- Y4ScAg5(110) surface in P4/mmm, 7.4 Å film: PET-OMAD-S (machine-learned potential) γ_surf 1.00 J m-2
- In3GaP3Sb in Amm2, neutral P-on-Ga antisite, 32-atom cell: r²SCAN+D3(BJ) (remark: doubtful) total magnetization of the cell 0.111 μB, maximum local spin moment 0.022 μB